DFT results

Calculations on the reaction Ti(NH2)Cl3* → TiCl3* + NH2* on N/Ti-terminated TiN(100) with optB88-vdW//rev-vdW-DF2 (remark: the same calculation in rev-vdW-DF2 missed its lab check) yield an activation energy from the adsorbed reactant of 1.75 eV.
With RPBE//rev-vdW-DF2, we obtain for the decomposition step of surface-bound cyclic CCH2CH2CHCHCH2CH2CH to cyclic CCH2CH2CHCHCHCH2CH plus adsorbed H on Rh(211) an activation energy from the adsorbed reactant of 0.58 eV.
With optB88-vdW//rev-vdW-DF2, we obtain for MoOCl4* dissociation to MoCl4* + O* on Cl/Mo(110) with 8.0 Cl atoms/nm² (supercell area of 1.12 nm²) (remark: the same calculation in rev-vdW-DF2 missed its lab check on clean surfaces' barriers; the layer rearranges into a higher form than its reference, and a lower one may exist; an adsorbed state may be short-lived) an activation energy from the adsorbed reactant of 0.43 eV.
With r²SCAN+rVV10//rev-vdW-DF2, we obtain for the O-transfer step from adsorbed HCOOH to the Ru(10-15) surface, HCOOH* → CHOH* + O* (remark: the same calculation in rev-vdW-DF2 missed its lab check) an activation energy from the adsorbed reactant of 0.86 eV and an apparent activation energy relative to the gas-phase reactant of -0.74 eV.
Calculations on the dissociation step Al(N(CH3)2)2Cl(ad) → Al(N(CH3)2)2(ad) + Cl(ad) on the Al/Sc-terminated Al3Sc(111) slab with RPBE//rev-vdW-DF2 yield an activation energy from the adsorbed reactant of 0.37 eV and an apparent activation energy relative to the gas-phase reactant of -0.21 eV.
Calculations on the reaction Ti(CH3CH(CH3)O)4* → Ti(CH3CH(CH3)O)3* + CH3CH(CH3)O* on Si-terminated C49-TiSi2(021) (axes a < c < b) with r²SCAN+rVV10//rev-vdW-DF2 (remark: the same calculation in rev-vdW-DF2 missed its lab check) yield an activation energy from the adsorbed reactant of 0.37 eV and an apparent activation energy relative to the gas-phase reactant of -1.76 eV.
Calculations on the dissociation step IrCl(CO)2(ad) → IrCl(CO)(ad) + CO(ad) on Ir(111) precovered with 3.9 × 10¹⁴ CO/cm² (1.03 nm² of surface per periodic cell) with RPBE//rev-vdW-DF2 (remark: the barrier may be too high, as the path starts above the reactants' lowest state) yield an activation energy from the adsorbed reactant of 0.62 eV, a transition-state energy relative to the separately adsorbed products of 0.80 eV and a transition-state destabilization relative to the clean surface, both energies referenced to the gas (positive = less stable) of 0.76 eV.
With rev-vdW-DF2, we obtain for the CH3C(C)NCCHN* fragmentation step giving CH3C(C)NC* + HCN* on a CoAl(110) slab with an Al/Co mixed termination (remark: this method missed its lab check) an activation energy from the adsorbed reactant of 1.28 eV.
With rev-vdW-DF2, we obtain for the reaction SiCl3CH2CHCH2* → CH2CHCH2* + SiCl3* on Ni-terminated δ-Ni2Si(100) (axes b < a < c) (remark: this method missed its lab check) an activation energy from the adsorbed reactant of 1.42 eV and an apparent activation energy relative to the gas-phase reactant of -0.33 eV.
With optB88-vdW//rev-vdW-DF2, we obtain for the reaction CH3CH(CH3)NC(CH3)NC(CH2)CH2* → CH3CH(CH2)NC(CH3)NC(CH2)CH2* + H* on Cu(111) (remark: the same calculation in rev-vdW-DF2 missed its lab check) an activation energy from the adsorbed reactant of 1.49 eV.
Calculations on the reaction Ti(CH3CH(CH3)O)3(CH3C(CH3)O)* → Ti(CH3CH(CH3)O)3* + CH3C(CH3)O* on Al-terminated Al3Ti(110) with r²SCAN+rVV10//rev-vdW-DF2 (remark: the same calculation in rev-vdW-DF2 missed its lab check) yield an activation energy from the adsorbed reactant of 1.14 eV.
Calculations on the reaction CpH* → (Cp)* + H* on Ru/Si-terminated CsCl-type RuSi(110) with rev-vdW-DF2 (remark: this method missed its lab check) yield an activation energy from the adsorbed reactant of 1.06 eV and an apparent activation energy relative to the gas-phase reactant of -0.35 eV.
Calculations on the reaction Hf(NH)Br2* → Hf(HBr)NBr* on Hf/N-terminated HfN(100) with r²SCAN+rVV10//rev-vdW-DF2 (remark: the same calculation in rev-vdW-DF2 missed its lab check; the program warned about an electronic state; probably too high; only an estimate, as no saddle converged) yield an activation energy from the adsorbed reactant of 3.31 eV.
With RPBE//rev-vdW-DF2, we obtain for the reaction cyclo[CCHCHCHCHCH]* → cyclo[CCCHCHCHCH]* + H* on Mo/Si-terminated tetragonal MoSi2(110) an activation energy from the adsorbed reactant of 0.26 eV.
Calculations on *Al(C2H5)F → *Al(C2H5) + *F on RuAl(100) (Al-terminated) with r²SCAN+rVV10//rev-vdW-DF2 (remark: the same calculation in rev-vdW-DF2 missed its lab check) yield an activation energy from the adsorbed reactant of 1.11 eV.
Calculations on the reaction W((CH3)3CN)2(N(CH3)2)2* → W((CH3)3CN)2(CH3NCH2)(N(CH3)2)* + H* on Si-terminated tetragonal WSi2(112) with rev-vdW-DF2 (remark: this method missed its lab check) yield an activation energy from the adsorbed reactant of 1.78 eV and an apparent activation energy relative to the gas-phase reactant of -1.01 eV.